DFT results

compound  case  method  remark  F 1s core-level shift with respect to H-bound F in gaseous HF [eV]  initial-state contribution to the fluorine 1s chemical shift from fluorine bonded to hydrogen in HF vapour [eV]  final-state term of ΔBE(F 1s) vs. gas-phase HF (reference F bonded to H) [eV]
bare monoclinic HfO2(-111)  F atom (bonded to Hf of the surface; accepting an H bond from O) of reacted HF (split into F (on Hf) and H (on O)), coverage 0.76 per nm²  r2SCAN ΔSCF on r2SCAN+rVV10 geometries  not checked against measurements; other products may be lower  -5.13  -1.47  -3.66